First-principles data

compound & theory & remark & computed gap without tail states [eV] \\
\hline
amorphous As40Ga10Se50 & r2SCAN+D3 & a learned potential made the glass & 1.52 \\